At the HSE12s level, LaLuFe2O6 in R32 (remark: doubtful: it includes the strain energy of another functional's geometry) shows an energy of mixing from LaFeO3 and LuFeO3 in the R-3c structure of 15.18 meV/atom.
At the HSE06+D3(BJ) level, monoclinic GaBiSe in P2<sub>1</sub>/m shows a theoretical smallest direct gap of 0.901 eV, a hole mass (harmonic mean over directions) of 0.131 m_e, a shear modulus (Hill average) of 15.69 GPa, a Young's modulus (Hill average) of 39.06 GPa and a Poisson's ratio (Hill average) of 0.245.
According to MACE-MPA-0+D3(BJ) (machine-learned potential), triclinic K<sub>4</sub>CuP<sub>2</sub>S<sub>8</sub> in P-1 (remark: without LO-TO splitting) has a highest zone-center phonon of 553 cm-1.
At the PBEsol level, orthorhombic SrIr<sub>2</sub>Ge<sub>2</sub> in Fmmm shows a volume of 18.6 Å³/atom.
According to r2SCAN, monoclinic In<sub>4</sub>Al<sub>3</sub>P<sub>6</sub>As in Cm (constrained to the In<sub>4</sub>Al<sub>3</sub>P<sub>6</sub>Sb lattice) has a mean distance to the nearest neighbour of 2.452 Å and a mean distance from the As site to its 4 nearest neighbours of 2.568 Å.
At the BLYP level, cubic MgTiPtIr in F-43m (remark: doubtful: it includes the strain energy of another functional's geometry) shows a formation energy of -0.86 eV/atom.
At the PBEsol level, tetragonal Li<sub>2</sub>HgSiTe<sub>4</sub> in I-42m (remark: doubtful) shows an electron effective mass of 0.12 m_e.
In the lab, WO3 (P21/c) shows a band gap of 2.7 eV (n-type). At the HISS level, tetragonal WO<sub>3</sub> in P-42<sub>1</sub>m (biaxial ε<sub>∥</sub> = -2.25%, (100) plane) shows a theoretical band gap of 3.29 eV.
At the r2SCAN+rVV10 level, Hf3Ru2Fe in P4/mmm shows a magnetic moment of 0.05 μB/atom.
According to HSE06, monoclinic Zn<sub>3</sub>CdS<sub>2</sub>Se<sub>2</sub> in Cm has a mean distance from Cd to its 4 nearest neighbours of 2.549 Å and a mean distance from Zn to its 4 nearest neighbours of 2.431 Å.
At the HSE06 level, rhombohedral In<sub>4</sub>NAs<sub>2</sub>Sb in R3m shows a volume of 26.5 Å³/atom.
According to HSE06, cubic Rb<sub>3</sub>TeF in Pm-3m (biaxial ε<sub>∥</sub> = +1%, (001) plane) has a density of 3.849 g/cm³, a mean distance to the nearest neighbour of 3.014 Å, a shortest distance from Te to its first shell of neighbours of 3.937 Å, a longest distance from Te to its first shell of neighbours of 3.966 Å and a strain normal to the (001) plane of -0.483 %.
According to LDA, hexagonal ZrAuAl in P6<sub>3</sub>/mmc (uniaxial [11-20] strain of +3%) has a density of states within about 0.2 eV of the Fermi level of 0.898 states/eV per atom.
At the r2SCAN level, orthorhombic Mo<sub>2</sub>RhCo in Pmmm (uniaxial [001] strain of +3.6%) shows a lattice constant a of 2.683 Å, a lattice constant b of 3.730 Å, a lattice constant c of 5.548 Å, a density of 10.58 g/cm³, a mean distance to the nearest neighbour of 2.629 Å and a shortest distance from Co to its first shell of neighbours of 2.639 Å.
According to TPSS, rhombohedral HfTeF<sub>2</sub> in R3m has a volume of 16.2 Å³/atom.
At the LDA level, rhombohedral In<sub>2</sub>BiTe in R-3m shows a volume of 28.8 Å³/atom.